We ran ωB97M-V//ωB97X-D3(BJ) on gaseous PHMe (name: hydrido(methyl)phosphorus) (remark: not checked against measurements) and found that its vertical ionization energy is 8.71 eV, its adiabatic ionization energy is 8.55 eV, its vertical electron affinity is 0.80 eV, its adiabatic electron affinity is 0.87 eV and its anion vertical detachment energy is 0.88 eV.
When gaseous RuHF (name: fluorohydridoruthenium) is calculated with r2SCAN-D4//ωB97X-D3(BJ) (remark: not checked against measurements; a ground state's spin is unsure), the vertical ionization energy is 9.85 eV, the adiabatic ionization energy is 8.82 eV, the vertical electron affinity is 1.71 eV and the adiabatic electron affinity is 1.78 eV.
We ran r2SCAN-D4//ωB97X-D3(BJ) on gaseous [LiI]2 (name: lithium iodide dimer) (remark: not checked against measurements) and found that its vertical ionization energy is 8.68 eV, its adiabatic ionization energy (the cation is rearranged) is 8.17 eV, its vertical electron affinity is 0.28 eV, its adiabatic electron affinity (the anion is rearranged) is 0.44 eV and its anion vertical detachment energy (the anion is rearranged) is 1.53 eV.
When gaseous NiPr2 (name: diisopropylaminyl radical) is calculated with r2SCAN-D4//ωB97X-D3(BJ) (remark: not checked against measurements), the vertical ionization energy is 8.55 eV, the adiabatic ionization energy (the cation is rearranged) is 5.26 eV, the vertical electron affinity is 0.38 eV and the anion vertical detachment energy is 0.78 eV.
We ran CCSD(T)//ωB97X-D3(BJ) on gaseous SiCl2(NH3) (name: amminedichlorosilicon) (remark: not checked against measurements) and found that its vertical ionization energy is 8.62 eV, its adiabatic ionization energy is 7.79 eV, its adiabatic electron affinity (the anion is in loosely held pieces) is 0.57 eV and its anion vertical detachment energy (the anion is in loosely held pieces) is 1.68 eV.
When gaseous CBr3I (name: tribromoiodomethane) is calculated with ωB97M-V//ωB97X-D3(BJ), the vertical ionization energy is 9.60 eV.
We ran PBE0-D3(BJ)//ωB97X-D3(BJ) on gaseous Ir(O2CH)2 (name: bis(formato)iridium) (remark: not checked against measurements) and found that its vertical ionization energy is 8.65 eV, its adiabatic ionization energy is 8.56 eV and its vertical electron affinity is 1.32 eV.
We ran PBE0-D3(BJ)//ωB97X-D3(BJ) on gaseous BMe2(NH2) (name: aminodimethylborane) and found that its vertical ionization energy is 10.33 eV.
When gaseous BH3(thf) (name: trihydrido(tetrahydrofuran)boron) is calculated with r2SCAN-D4//ωB97X-D3(BJ) (remark: not checked against measurements), the vertical ionization energy is 9.80 eV and the adiabatic ionization energy is 8.33 eV.
When gaseous Ge(allyl)Cl3 (name: (allyl)trichlorogermane) is calculated with PBE0-D3(BJ)//ωB97X-D3(BJ) (remark: not checked against measurements), the vertical ionization energy is 9.67 eV, the adiabatic ionization energy is 9.12 eV, the adiabatic electron affinity is 1.40 eV and the anion vertical detachment energy is 3.15 eV.
We ran ωB97M-V//ωB97X-D3(BJ) on gaseous Ru(NH2)2 (name: diamidoruthenium) (remark: not checked against measurements; a ground state's spin is unsure) and found that its vertical ionization energy is 7.48 eV, its adiabatic ionization energy is 7.32 eV and its vertical electron affinity is 0.64 eV.
We ran r2SCAN-D4//ωB97X-D3(BJ) on gaseous AlHMeCl (name: chlorohydrido(methyl)aluminium) (remark: this method's mean absolute error is over its lab check's limit) and found that its vertical ionization energy is 10.14 eV.
We ran B2GP-PLYP-D3(BJ)//ωB97X-D3(BJ) on gaseous NiHCl (name: chlorohydridonickel) (remark: not checked against measurements) and found that its vertical ionization energy is 11.19 eV, its adiabatic ionization energy (the cation is rearranged) is 7.77 eV, its vertical electron affinity is 2.74 eV, its adiabatic electron affinity is 2.95 eV and its anion vertical detachment energy is 2.98 eV.
When gaseous TMDSO (name: 1,1,3,3-tetramethyldisiloxane) is calculated with r2SCAN-D4//ωB97X-D3(BJ) (remark: this method's mean absolute error is over its lab check's limit), the vertical ionization energy is 9.39 eV.
We ran CCSD(T)//ωB97X-D3(BJ) on gaseous MoCl(CO)3 (name: tricarbonylchloromolybdenum) (remark: not checked against measurements) and found that its vertical ionization energy is 8.79 eV, its adiabatic ionization energy is 8.37 eV, its vertical electron affinity is 3.14 eV, its adiabatic electron affinity is 3.57 eV and its anion vertical detachment energy is 3.89 eV.
When gaseous c-C3F6 (name: hexafluorocyclopropane) is calculated with PBE0-D3(BJ)//ωB97X-D3(BJ), the vertical ionization energy is 11.91 eV.